- TaMo₃Se₈ in Imm2: mTASK computed band gap 0.00 eV